Calculated properties

Q: What does RPA@r²SCAN give for AlSiGe2C3N (space group Pm)?
A: The E_form is -0.24 eV atom⁻¹.